Computed values

transition-state theory on r2SCAN+rVV10 run on amorphous TiO2 with 4.1 OH/nm², reaction C3H9Si* + H2O → C3H10OSi + H* at a full inhibitor layer of (dimethylamino)trimethylsilane (bound by SiMe3(NMe2) + H* → SiC3H9* + C2H7N; 3.4 per nm²), 1.46 nm² supercell, gas pressure 10 Pa (remark: this method missed its lab check on layers' densities and losses; one patch of a glass that a learned potential made; with estimated vibrations) finished: log₁₀ of the Arrhenius prefactor for the surface reaction starting from the adsorbed state, in s⁻¹, at 250 °C = 11.4, common logarithm of the forward reaction rate coefficient (per second, from the adsorbed state) at 250 °C = -0.3
PBE0-D3(BJ)//ωB97X-D3(BJ) run on the gas-phase dissociation SiH3Et → SiH3 + C2H5 (remark: not checked against measurements) finished: D_0 = 3.42 eV
harmonic transition-state theory on rev-vdW-DF2 run on elementary step CH3N(CH3)CH2C(CH3)O* → CH3CCH2N(CH3)CH3* + O* at the Al/Ni-terminated (110) surface of NiAl (remark: this method missed its lab check on barriers) finished: 200 °C forward rate constant, log10(k/s⁻¹) = 7.6, 300 °C forward rate constant, log10(k/s⁻¹) = 8.6, 400 °C forward rate constant, log10(k/s⁻¹) = 9.4, log10(k_rev/s⁻¹) at 300 °C, per site at unit coverages = 6.4, log10 of the reactive sticking coefficient at 300 °C = 0.0
r2SCAN with HSE06 band edges run on α-AlF3, carbon at the aluminum position (C_Al), chemical potentials referenced to the elemental phases (remark: not checked against measurements) finished: defect formation energy with EF halfway between the VBM and CBM = 13.81 eV, most stable charge state with the Fermi level at midgap = 1 e
PBE0-D3(BJ) run on gaseous SnHCl3 finished: d_Sn-H (central atom-ligand bond) = 1.694 angstrom, d_Sn-Cl (central atom-ligand bond) = 2.302 angstrom, intrinsic atomic orbital charge on the central Sn = 1.18 e, Bader charge of the central Sn atom = 1.91 e
r2SCAN ΔSCF run on amorphous InGaZnO4 with a low mass density of 4.75 g cm⁻³, O atom (neighbours Ga at 1.92 Å (which has 3 O), Zn at 2.03 Å (4 O), In at 2.23 Å (5 O), In at 2.33 Å (5 O); 2.68 Å from the defect) at interstitial H (charge -1; as H on metal; nearest metals Ga at 1.6 Å, In at 2.2 Å, Zn at 3.5 Å, Zn at 3.8 Å and In at 4.0 Å) (remark: not checked against measurements; a learned potential made the glass; usually not the lowest form at this charge; without the cell's charged background, about 0.2 eV higher per unit of positive charge) finished: ΔBE(O 1s) relative to the O mean in the defect-free film = -0.04 eV
HSE06-D3//r2SCAN+rVV10 run on MoCl5 on a suspended single layer of MoS2, not dissociated, surface concentration 0.72E14 cm-2 (remark: not checked against measurements) finished: E_slab+ads − E_slab − E_ads,free = -0.80 eV
r2SCAN+rVV10 run on Ca-doped tetragonal (P42/nmc) HfO2 with Ca on 3.12% of cation sites and compensating vacancies on 1.56% of O sites, in-plane lattice fixed to the polar phase's (111) plane at -1% biaxial strain, most stable orientation of this phase, one Hf31CaO63 special quasirandom structure (remark: the tetragonal cell is distorted, and is tetragonal only on average) finished: V/N_cation = 33.06 Å3, mean in-plane stress (tensile positive) = -1.2 GPa
harmonic free energies on rev-vdW-DF2 run on adsorbed layer of Zn atoms on Co(0001), A = 0.85 nm² (remark: not checked against measurements; rough, and ignores reactions; a lower bound, as no denser layer was counted) finished: equilibrium coverage (200 °C, under 10 Pa of Zn) = 18.8 per nm², equilibrium coverage (300 °C, under 10 Pa of Zn) = 18.8 per nm²
HSE06 (partly with r2SCAN force constants) + T-matrix and Boltzmann transport run on corundum (Al2O3), gold at the aluminum position (Au_Al), +2 charge state, 1 × 10²⁰ defects per cm³, excluding phonon scattering by free carriers (remark: the same calculation in r2SCAN missed its lab check on dopants that give free carriers) finished: mean phonon-defect scattering rate at 2 THz (mass perturbation only) = 5.5 ns⁻¹, mean phonon-defect scattering rate at 3 THz (mass perturbation only) = 110 ns⁻¹, mean phonon-defect scattering rate at 4 THz (mass perturbation only) = 530 ns⁻¹, mean phonon-defect scattering rate at 6 THz (mass perturbation only) = 78 ns⁻¹, mean phonon-defect scattering rate at 8 THz (mass perturbation only) = 68 ns⁻¹, mean phonon-defect scattering rate at 12 THz (mass perturbation only) = 42 ns⁻¹
HSE run on O vacancy with added Cl near the interface of orthorhombic Hf0.5Zr0.5O2(100) on amorphous SiO2, d = 0.3 Å from interface 1, in the o-Hf0.5Zr0.5O2 region (remark: one site in one model; includes a wider rearrangement of the stack; not checked against measurements) finished: chlorine binding energy (positive when bound, relative to the free atom) for a charge-conserving reaction at q = +2 = -0.05 eV, chlorine binding energy (positive when bound, relative to the free atom) for a charge-conserving reaction at q = +1 = 3.86 eV, chlorine binding energy (positive when bound, relative to the free atom) for a charge-conserving reaction at q = 0 = 1.71 eV, chlorine binding energy (positive when bound, relative to the free atom) for a charge-conserving reaction at q = -1 = 2.86 eV, binding energy (positive if bound) relative to a free Cl atom (Fermi level at mid-gap of orthorhombic Hf0.5Zr0.5O2) = 2.00 eV, binding energy (positive if bound) relative to a free Cl atom (Fermi level at the CBM of orthorhombic Hf0.5Zr0.5O2) = 2.34 eV
harmonic transition-state theory on RPBE//rev-vdW-DF2 run on the reaction POF3* → PF3* + O* on Rh(111) finished: log10(k_rev/s⁻¹) at 300 °C, per site at unit coverages = 4.3, log10 of the reactive sticking coefficient at 300 °C = -9.0
HSE run on diamond cubic Si (space group Fd-3m), Ta on Si's site, in its lowest form at each charge finished: formation energy change ΔE_form at the VBM for defect charge -1 and a -1.5% hydrostatic change in cell volume = 90 meV, formation energy change ΔE_form at the VBM for defect charge -1 and a +1.5% hydrostatic change in cell volume = -89 meV, change in defect formation energy at -2% biaxial strain in the (001) plane, most favorable orientation, charge state -1, Fermi level at the VBM = 26 meV, change in defect formation energy at +2% biaxial strain in the (001) plane, most favorable orientation, charge state -1, Fermi level at the VBM = -339 meV, formation energy at -1% strain under [110] uniaxial stress relative to the unstrained crystal, charge state -1, energetically most favourable orientation, Fermi level at the valence band maximum = -43 meV, formation energy at +1% strain under [110] uniaxial stress relative to the unstrained crystal, charge state -1, energetically most favourable orientation, Fermi level at the valence band maximum = -78 meV
r²SCAN run on non-crystalline In–Ga–Zn oxide with [In]:[Ga]:[Zn] = 1:1:4, O atom (bonded to 1 Ga and 2 Zn; 3.94 Å from the defect) at interstitial H (charge +1; as a hydroxyl; nearest metals Zn at 2.3 Å, Ga at 2.4 Å, Ga at 2.7 Å, Zn at 2.8 Å and Zn at 3.2 Å) (remark: such values missed their lab check; a learned potential made the glass; includes a lasting rearrangement of the glass) finished: ¹⁷O C_Q = 3.87 MHz, quadrupolar asymmetry parameter ηQ = 0.15
PBE0-D3(BJ)//ωB97X-D3(BJ) run on gaseous PtOCl2, name: dichlorooxoplatinum (remark: not checked against measurements; a ground state's spin is unsure; lacks the spin-orbit correction) finished: vertical ionization energy = 10.42 eV
HSE06 on r2SCAN geometries run on non-crystalline In–Ga–Zn oxide with [In]:[Ga]:[Zn] = 1:3:2, In atom (bonded to 5 O; 2.56 Å from the defect) at interstitial H (charge +1; as a hydroxyl; nearest metals Zn at 2.4 Å, Zn at 2.5 Å, In at 2.6 Å, Ga at 2.6 Å and In at 2.7 Å) (remark: such values missed their lab check, which had only other elements; a learned potential made the glass) finished: ¹¹⁵In quadrupolar coupling constant C_Q = 238 MHz
r2SCAN+rVV10 run on hydroxylated monoclinic-phase HfO2(-111) with 2.3 terminal OH/nm² and 2.3 bridging OH/nm², after adsorbing 6.1 HF/nm², cell area 1.31 nm² (remark: a rebuilt layer, which a real surface needn't reach; from a provisional projection) finished: initial-state average ICOHP of the back bonds to Hf left unbroken, for surface O that gains 1 added H neighbors = -4.67 eV, final-state average ICOHP of the unbroken back bonds to Hf of surface O atoms having 1 added H neighbors = -3.41 eV
r²SCAN run on cubic NiSi2 (space group No. 225), V_Si-mediated As_Si diffusion, path: the lowest for long-range travel (remark: not checked against measurements) finished: lowest principal value of the migration dipole tensor, P_saddle − ⟨P_ground⟩ with the ground state averaged over its orientations (positive when it dilates the lattice) = 1.1 eV, ΔP2 (ΔP1 ≤ ΔP2 ≤ ΔP3), principal values of the saddle-point elastic dipole minus the orientation-averaged ground-state dipole, positive = expansive = 2.7 eV, maximum eigenvalue of the elastic dipole difference P_saddle − ⟨Pgs⟩, with ⟨ ⟩ the average over orientations (positive = expansive) = 5.5 eV
binary-encounter-Bethe (BEB) theory on Hartree-Fock orbitals with an ωB97M-V threshold run on gaseous NiCp(OH), name: (cyclopentadienyl)(hydroxo)nickel (remark: not checked against measurements; its ionization threshold is unsure; Hartree-Fock's electronic state may differ from DFT's) finished: 10 eV total electron ionisation (EI) cross-section = 0.279 Å², 12 eV total electron ionisation (EI) cross-section = 0.906 Å², 15 eV total electron ionisation (EI) cross-section = 2.07 Å², 20 eV total electron ionisation (EI) cross-section = 4.75 Å², 30 eV total electron ionisation (EI) cross-section = 9.03 Å², 50 eV total electron ionisation (EI) cross-section = 13.0 Å²
RPBE ΔSCF on r2SCAN+rVV10 geometries run on clean (001) face of TiSi2 in the C54 structure, C atom (in C2H6N; bonded to 3 H and N; one of 2 alike) of reacted Ta(NMe2)5 (split into C8H24N4Ta (on Si and Ti) and C2H6N (on Ti)), coverage = 0.64/nm2 (remark: not checked against measurements; the thin slab distorts; the surface is metastable, as it has a lower form; other products may be lower) finished: C 1s binding energy plus the adsorbate-free surface's work function, minus the 1s binding energy of C bonded to 3 H and N in gas-phase Ta(NMe2)5 = -1.37 eV
r2SCAN with HSE06 band edges run on LiNbO3-type LiTaO3, magnesium in an interstitial position (Mg_i) (remark: a lower state may be missing; the guest may have taken a host atom's site; such peaks were too low in GaN) finished: luminescence band maximum for radiative capture of a hole by the defect with charge +1 = 4.11 eV
r2SCAN+rVV10 with PBEsol's Born charges and ε∞ run on NdGaO3 perovskite, Pnma (No. 62), zero-stress lattice, pseudocubic setting a ≤ b ≤ c, mechanically clamped single domain at 0 K (remark: not checked against measurements) finished: differential permittivity along c averaged over fields from −1 to +1 MV/cm = 20.6, induced dipole moment per unit volume along c in a 1 MV/cm field = 1.73 μC/cm2, dielectric energy density at an applied field of 1 MV/cm in the c direction = 0.87 J/cm³
ωB97M-V without VV10//ωB97X-D3(BJ) run on gaseous RhI4, name: rhodium tetraiodide (remark: not checked against measurements) finished: mean static electronic polarizability ⟨α⟩ = 30.0 Å3
r2SCAN+rVV10 run on antipolar Pbca-Hf0.5Zr0.5O2 with 6.25% of the host cations replaced by gadolinium and 1.56% of the oxygen sites left vacant to compensate, in-plane lattice fixed to the polar phase's (001) plane at +1% biaxial strain, most stable orientation of this phase, one Hf15Zr15Gd2O63 special quasirandom structure finished: ECN of Gd = 6.4, mean bond length around Gd = 2.296 angstrom, ECN of Hf = 6.8, mean bond length around Hf = 2.139 angstrom, ECN of Zr = 6.7, mean bond length around Zr = 2.151 angstrom
HSE06-D3//r2SCAN+rVV10 run on N2H4 on NH2/NH-covered amorphous Si3N4 (4.3 and 4.3 per nm², respectively), not dissociated, surface concentration 0.86E14 cm-2 (remark: not checked against measurements; one small patch, and a learned potential made the glass; the surface is metastable, as it has a lower form) finished: E_slab+ads − E_slab − E_ads,free = -0.84 eV
GGA-PBEsol run on zb-GaN:Ca,Hf with Ca on 12.5% and Hf on 12.5% of cation sites, 0 GPa, Ga36Ca6Hf6N48 quasirandom supercell, single configuration (remark: not checked against measurements) finished: a = 4.640 angstrom
optB88-vdW//rev-vdW-DF2 run on reaction Cu(dmap)2(g) + H2(g) → Cu(s) + 2 Hdmap(g), Hdmap: 1-dimethylamino-2-propanol, dmap: 1-dimethylamino-2-propoxide (remark: this method missed its lab check, putting depositions too far uphill) finished: reaction energy (electronic) = -1.33 eV, thermodynamic driving force as ΔG of reaction at 200 °C, each gas at 1 bar = -1.46 eV, thermodynamic driving force as ΔG of reaction at 300 °C, each gas at 1 bar = -1.53 eV, thermodynamic driving force as ΔG of reaction at 400 °C, each gas at 1 bar = -1.59 eV
r²SCAN run on alpha-quartz SiO2 (space group No. 154), silver in an interstitial position (Ag_i), M_tot = 0 μ_B at q = +1, M_tot = 1 μ_B at q = 0 (remark: one charge is never the lowest (negative U); one vibration describes it poorly; from an extrapolated curve; such barriers missed their lab check, and real ones can be far lower) finished: classical barrier for electron capture at charge state +1 (configuration-coordinate diagram) = 0.01 eV, nonradiative electron capture barrier in the Marcus approximation, charge state +1 before capture = 0.02 eV, Marcus barrier height for hole trapping at the defect with charge 0 = 1.67 eV
r²SCAN run on an N dangling bond (backed by two Al and one Ga) near the interface of Si3N4 on the polar faces of Al0.25Ga0.75N, 1.0 Å into the Al0.25Ga0.75N from interface 2, the N face, (000-1), of Al0.25Ga0.75N against Si3N4 (remark: one site in one model; the same calculation in HSE06 failed its lab check on Si and SiC) finished: thermodynamic charge transition level ε(0/-1) referenced to the Al0.25Ga0.75N valence band maximum = 0.96 eV
HSE06 (relaxed in HSE06) + transition-state theory with r2SCAN prefactors run on V_O in amorphous In-Ga-Zn-O (In:Ga:Zn = 2:3:1 at. ratio), independent structural model 4 with 174 atoms (remark: a learned potential made the glass; not checked against measurements; corrected for the glass's own relaxation) finished: diffusion activation energy of the defect (charge state +2, 100–400 °C) = 1.21 eV, log10 of the Arrhenius prefactor of the diffusivity in cm²/s for charge +2 between 100 and 400 °C = -0.7
r²SCAN run on cubic RuAl (space group No. 221), Al-site Co at the (110) generalized stacking fault, at the energy maximum along the [001] slip path, (remark: this method probably overstates the magnetism) finished: Bader charge on Co at the site closest to the fault plane = 0.25 e, shortest interatomic distance from Co at the site adjacent to the fault plane (closest site) = 2.418 angstrom, Q_Bader(Co), far from the fault = 0.33 e, nearest-neighbor distance of Co far from the fault = 2.55 angstrom
transition-state theory on r2SCAN+rVV10 run on a single W adatom on one layer of pseudomorphic Au on W(110) (remark: not checked against measurements; a lower site may have been missed; the adatom is metastable, as it's lower once it enters or rearranges the surface; functionals disagree on its spin; the added element's arrangement is assumed) finished: single-path hopping rate in the most favourable direction at 25 °C = 2800 s⁻¹, single-path hopping rate in the most favourable direction at 100 °C = 170000 s⁻¹, single-path hopping rate in the most favourable direction at 250 °C = 1.9e+07 s⁻¹, single-path hopping rate in the most favourable direction at 400 °C = 2.6e+08 s⁻¹